Calculated properties

monoclinic Cu5Ni2 (space group C2/m), (100) surface, 8.2 Å thick by DFT (PBEsol) -> surface energy 2.06 J/m2